First-principles data

Calculations on Ti8Si2C3N3 (P-3m1) with DFT (PBEsol) yield a density of states within about 0.4 eV of the Fermi energy of 0.310 states/eV per atom.
With DFT (PBEsol), we obtain for the point defect Gd_{Ca} in Ca₂Ru₂O₇ (I4₁/amd) (1 of 8 replaced) (remark: doubtful) a density of states within about 0.4 eV of the Fermi energy of 0.562 states/eV per atom and a total magnetic moment per cell of 8.381 Bohr magnetons.